Calculated properties

When an O atom (bonded to 1 Ga and 3 Zn; to 1 Ga and 2 Zn without the defect; 3.26 Å from the defect) at an O vacancy holding one H (charge +1; as H on metal; the missing O was bonded to 1 In, 1 Ga and 2 Zn; nearest metals Ga at 1.9 Å, Zn at 2.3 Å, Zn at 2.4 Å, In at 2.5 Å and Zn at 3.2 Å) in am-InGaZnO4 is calculated with HSE06 on r2SCAN geometries (remark: such values missed their lab check; a learned potential made the glass), the C_Q(¹⁷O) is 2.32 MHz.